{"compound": "monoclinic Ce2 Dy1 K3 Se6", "space_group": "C2/m, no. 12", "method": "r²SCAN+rVV10", "Se 4p PDOS per atom integrated over occupied states": 4.8, "Se 4p-band center vs. VBM (occupied states) [eV]": -2.71}
{"compound": "orthorhombic Cu1 Ge1 Mg1 O4", "space_group": "Imma, no. 74", "method": "r²SCAN+U", "O 2p PDOS per atom integrated over occupied states": 5.2, "O 2p-band center vs. VBM (occupied states) [eV]": -3.48}
{"compound": "BiZr4N2S", "space_group": "P-6m2", "method": "r2SCAN meta-GGA", "N 2p PDOS per atom integrated over occupied states": 4.0, "normalized first moment of the occupied N 2p projected density of states about E_F [eV]": -5.33, "S 3p PDOS per atom integrated over occupied states": 4.6, "normalized first moment of the occupied S 3p projected density of states about E_F [eV]": -5.44}
{"compound": "orthorhombic Au1 N1 Sr2", "space_group": "Cmcm, no. 63", "method": "r2SCAN meta-GGA", "Au 5d PDOS per atom integrated over occupied states": 9.9, "normalized first moment of the occupied Au 5d projected density of states about E_F [eV]": -3.98, "N 2p PDOS per atom integrated over occupied states": 4.8, "normalized first moment of the occupied N 2p projected density of states about E_F [eV]": -0.83}
{"compound": "Zr3Pd2PtAl3", "space_group": "P-62m", "method": "r2SCAN meta-GGA", "Al 3p PDOS per atom integrated over occupied states": 2.4, "normalized first moment of the occupied Al 3p projected density of states about E_F [eV]": -2.98}
{"compound": "tetragonal Fe1 Mo1 Pt2", "space_group": "I4/mmm, no. 139", "method": "r2SCAN meta-GGA", "Mo 4d PDOS per atom integrated over occupied states": 5.3, "normalized first moment of the occupied Mo 4d projected density of states about E_F [eV]": -3.21, "Fe 3d PDOS per atom integrated over occupied states": 6.5, "normalized first moment of the occupied Fe 3d projected density of states about E_F [eV]": -3.48, "Pt 5d PDOS per atom integrated over occupied states": 8.9, "normalized first moment of the occupied Pt 5d projected density of states about E_F [eV]": -4.48}
{"compound": "hexagonal Co1 Sn3 Ti5", "space_group": "P6_3/mcm, no. 193", "method": "r2SCAN meta-GGA", "Ti 3d PDOS per atom integrated over occupied states": 3.0, "normalized first moment of the occupied Ti 3d projected density of states about E_F [eV]": -1.49, "Co 3d PDOS per atom integrated over occupied states": 7.7, "normalized first moment of the occupied Co 3d projected density of states about E_F [eV]": -2.80, "Sn 5s PDOS per atom integrated over occupied states": 1.4, "normalized first moment of the occupied Sn 5s projected density of states about E_F [eV]": -7.96}
{"compound": "rhombohedral Ir7 Rh2 Y3", "space_group": "R-3m, no. 166", "method": "r2SCAN meta-GGA", "Y 4d PDOS per atom integrated over occupied states": 2.0, "normalized first moment of the occupied Y 4d projected density of states about E_F [eV]": -2.85, "Rh 4d PDOS per atom integrated over occupied states": 8.3, "normalized first moment of the occupied Rh 4d projected density of states about E_F [eV]": -2.69, "Ir 5d PDOS per atom integrated over occupied states": 7.9, "normalized first moment of the occupied Ir 5d projected density of states about E_F [eV]": -3.15}
{"compound": "tetragonal Ga1 Ti2 V1", "space_group": "P4/mmm, no. 123", "method": "r2SCAN meta-GGA", "Ga 4p PDOS per atom integrated over occupied states": 2.6, "normalized first moment of the occupied Ga 4p projected density of states about E_F [eV]": -2.77}
{"compound": "monoclinic Ir1 Pd1 Te4", "space_group": "P2/m, no. 10", "method": "r²SCAN+rVV10", "Pd 4d PDOS per atom integrated over occupied states": 9.1, "normalized first moment of the occupied Pd 4d projected density of states about E_F [eV]": -3.68, "Ir 5d PDOS per atom integrated over occupied states": 8.1, "normalized first moment of the occupied Ir 5d projected density of states about E_F [eV]": -2.88, "Te 5s PDOS per atom integrated over occupied states": 1.9, "normalized first moment of the occupied Te 5s projected density of states about E_F [eV]": -11.60}
{"compound": "triclinic AgC3O2N4H3", "space_group": "P-1, no. 2", "method": "r²SCAN+rVV10", "N 2p PDOS per atom integrated over occupied states": 2.9, "N 2p-band center vs. VBM (occupied states) [eV]": -4.88, "H 1s PDOS per atom integrated over occupied states": 0.6, "H 1s-band center vs. VBM (occupied states) [eV]": -6.76}
{"compound": "CaLaPd4In2", "space_group": "P-6m2", "method": "r2SCAN meta-GGA", "In 5s PDOS per atom integrated over occupied states": 1.3, "normalized first moment of the occupied In 5s projected density of states about E_F [eV]": -5.85, "In 5p PDOS per atom integrated over occupied states": 2.1, "normalized first moment of the occupied In 5p projected density of states about E_F [eV]": -2.64}
{"compound": "triclinic Ge2 S5", "space_group": "P-1, no. 2", "method": "r²SCAN+rVV10", "Ge 4s PDOS per atom integrated over occupied states": 1.2, "Ge 4s-band center vs. VBM (occupied states) [eV]": -9.91, "Ge 4p PDOS per atom integrated over occupied states": 2.2, "S 3p PDOS per atom integrated over occupied states": 4.4, "S 3p-band center vs. VBM (occupied states) [eV]": -2.63}
{"compound": "Hf6FeTe2", "space_group": "P-62m", "method": "r2SCAN meta-GGA", "Te 5p PDOS per atom integrated over occupied states": 4.1, "normalized first moment of the occupied Te 5p projected density of states about E_F [eV]": -5.50}
{"compound": "tetragonal C1 Hf2 N1", "space_group": "P4/mmm, no. 123", "method": "r2SCAN meta-GGA", "Hf 5d PDOS per atom integrated over occupied states": 2.5, "normalized first moment of the occupied Hf 5d projected density of states about E_F [eV]": -4.47, "C 2p PDOS per atom integrated over occupied states": 3.4, "normalized first moment of the occupied C 2p projected density of states about E_F [eV]": -3.87, "N 2p PDOS per atom integrated over occupied states": 4.1, "normalized first moment of the occupied N 2p projected density of states about E_F [eV]": -5.42}
{"compound": "LaZr4S8", "space_group": "R-3m", "method": "r2SCAN meta-GGA", "La 5d PDOS per atom integrated over occupied states": 1.8, "La 4f PDOS per atom integrated over occupied states": 0.3, "normalized first moment of the occupied La 4f projected density of states about E_F [eV]": -2.65, "Zr 4d PDOS per atom integrated over occupied states": 2.8, "S 3p PDOS per atom integrated over occupied states": 4.6, "normalized first moment of the occupied S 3p projected density of states about E_F [eV]": -4.13}
{"compound": "monoclinic C2H5CuO4P", "space_group": "P2_1/c, no. 14", "method": "r²SCAN+rVV10", "P 3p PDOS per atom integrated over occupied states": 1.3, "P 3p-band center vs. VBM (occupied states) [eV]": -5.70, "O 2p PDOS per atom integrated over occupied states": 5.1, "O 2p-band center vs. VBM (occupied states) [eV]": -3.74}
{"compound": "monoclinic C16H10N4O4PbS2", "space_group": "P2/c, no. 13", "method": "r²SCAN+rVV10", "O 2p PDOS per atom integrated over occupied states": 4.7, "O 2p-band center vs. VBM (occupied states) [eV]": -3.85, "N 2p PDOS per atom integrated over occupied states": 3.9, "N 2p-band center vs. VBM (occupied states) [eV]": -4.92, "H 1s PDOS per atom integrated over occupied states": 0.6, "H 1s-band center vs. VBM (occupied states) [eV]": -6.81}
{"compound": "rhombohedral Hg1 I6 Pa1 Tl2", "space_group": "R3, no. 146", "method": "r²SCAN+rVV10", "Tl 6s PDOS per atom integrated over occupied states": 2.0, "Tl 6s-band center vs. VBM (occupied states) [eV]": -4.98, "Tl 6p PDOS per atom integrated over occupied states": 1.0, "Hg 5d PDOS per atom integrated over occupied states": 10, "Hg 5d-band center vs. VBM (occupied states) [eV]": -5.40, "Pa 6d PDOS per atom integrated over occupied states": 2.4}
{"compound": "tetragonal Nb1 Pt6 Y1", "space_group": "P4/mmm, no. 123", "method": "r2SCAN meta-GGA", "Y 4d PDOS per atom integrated over occupied states": 2.2, "normalized first moment of the occupied Y 4d projected density of states about E_F [eV]": -4.08, "Nb 4d PDOS per atom integrated over occupied states": 4.0, "normalized first moment of the occupied Nb 4d projected density of states about E_F [eV]": -4.35, "Pt 5d PDOS per atom integrated over occupied states": 8.9, "normalized first moment of the occupied Pt 5d projected density of states about E_F [eV]": -4.01}
{"compound": "NiPdGe2", "space_group": "Pmn21", "method": "r2SCAN meta-GGA", "Ge 4p PDOS per atom integrated over occupied states": 2.7, "normalized first moment of the occupied Ge 4p projected density of states about E_F [eV]": -4.02}
{"compound": "BaAuSeF", "space_group": "Cmme", "method": "r2SCAN meta-GGA", "F 2p PDOS per atom integrated over occupied states": 5.7, "F 2p-band center vs. VBM (occupied states) [eV]": -5.17}
{"compound": "monoclinic C1 Sn12 Y20", "space_group": "P2/m, no. 10", "method": "r2SCAN meta-GGA", "Y 4d PDOS per atom integrated over occupied states": 2.0, "normalized first moment of the occupied Y 4d projected density of states about E_F [eV]": -1.81, "Sn 5s PDOS per atom integrated over occupied states": 1.3, "normalized first moment of the occupied Sn 5s projected density of states about E_F [eV]": -7.46, "Sn 5p PDOS per atom integrated over occupied states": 3.2, "normalized first moment of the occupied Sn 5p projected density of states about E_F [eV]": -2.09}
{"compound": "monoclinic Ga1 La4 Se1 Te2", "space_group": "P2/m, no. 10", "method": "r²SCAN+rVV10", "Ga 4p PDOS per atom integrated over occupied states": 2.3, "normalized first moment of the occupied Ga 4p projected density of states about E_F [eV]": -0.80, "Te 5s PDOS per atom integrated over occupied states": 1.6, "normalized first moment of the occupied Te 5s projected density of states about E_F [eV]": -11.89, "Te 5p PDOS per atom integrated over occupied states": 4.4, "normalized first moment of the occupied Te 5p projected density of states about E_F [eV]": -3.59}